Calculations on violarite (FeNi2S4) in Fd-3m with MACE-MPA-0 (machine-learned potential) yield a ΔH_f of -0.38 eV atom⁻¹.